Simulation summary

According to DFT-r2SCAN, the (111) surface of Rh2Sb (space group Fm-3m) has a work function of 4.69 eV.